r2SCAN + SOC + Boltzmann transport with a constant mean free path predicts that intermetallic LaCuSn (space group P6_3/mmc) (r²SCAN geometry) (remark: not checked against measurements) has a transverse orbital magnetoresistance Δρ/ρ (averaged over three axes, with field times mean free path at 100 T nm) of 1.9 %, a transverse orbital magnetoresistance Δρ/ρ (averaged over three axes, with field times mean free path at 1000 T nm) of 86 %, a longitudinal orbital magnetoresistance Δρ/ρ (averaged over three axes, with field times mean free path at 100 T nm) of 0.31 % and a longitudinal orbital magnetoresistance Δρ/ρ (averaged over three axes, with field times mean free path at 1000 T nm) of 7.6 %.
DFT-LDA predicts that a (001) superlattice of perovskite SrTiO3 and CaTiO3 (1 and 1 cation planes in turn, stress-free, space group Pmc21, pseudocubic axes a ≤ b) (remark: the same calculation in PBEsol on the r2SCAN+rVV10 structure missed its lab check) has an optical permittivity along a of 6.25, an optical permittivity along b of 6.25 and an optical permittivity along c of 6.28.
ωB97M-V//r2SCAN+rVV10 gives the etch step PF3(g) → F (on 1 Hf) + PF2 (on 2 Hf and 1 O) (PF3 breaking its P-F bond) on uncovered monoclinic HfO2 (-111) (1.31 nm² surface cell) (remark: not checked against measurements; the path starts from an adduct) an adsorption energy before reaction (negative if bound) of -1.43 eV.
rev-vdW-DF2 predicts that the reaction NH2N* → NH2* + N* on Hf/N-terminated HfN(100) (remark: this method missed its lab check; the program warned about an electronic state) has an activation barrier from the adsorbed reactant of 0.76 eV.